First-principles data

Q: What does r2SCAN+rVV10 give for amorphous Si–N (81 at.% Si and 19 at.% N, density 2.289 g/cm³) (remark: a learned potential made the glass; this method failed its lab check; its conductivities tend to be low)?
A: The κ_AF(100 K) is 0.430 W m⁻¹ K⁻¹, the κ_AF(150 K) is 0.579 W m⁻¹ K⁻¹, the κ_AF(200 K) is 0.665 W m⁻¹ K⁻¹, the κ_AF(250 K) is 0.716 W m⁻¹ K⁻¹, the κ_AF(400 K) is 0.784 W m⁻¹ K⁻¹ and the κ_AF(500 K) is 0.802 W m⁻¹ K⁻¹.